Computed values

formula & case & method & remark & adsorption energy with surface reaction, referenced to the gas-phase molecule (exothermic negative) [eV] \\
\hline
HfCp(NMe2)3 adsorbed on α-quartz SiO2(0001) with 9.7 geminal silanols per nm² & coverage 0.70 per nm², reacted: HfC11H25N3 (with H2 from the surface, on O) & rev-vdW-DF2//r²SCAN+rVV10 & the same calculation in r2SCAN+rVV10 missed its lab check; other products may be lower & -1.80 \\
hexafluorobutadiene adsorbed on Si(100)-(2×1), with one NH2 and one H on each dimer, and every NH2 on the same side of the row & coverage 0.85 per nm², reacted: C4H4N2F6 (with H4N2 from the surface, on Si) & HSE06-D3//r²SCAN+rVV10 & not checked against measurements; other products may be lower & -1.10 \\